Calculated properties

PBEsol+D3(BJ) predicts that In$_2$Ga$_2$PNAs$_2$ (space group Pm) (remark: doubtful: it includes the strain energy of another functional's geometry) has a mixing enthalpy with respect to Pmn21 InGaNAs and Pmn21 InGaPAs of 25.28 meV atom⁻¹.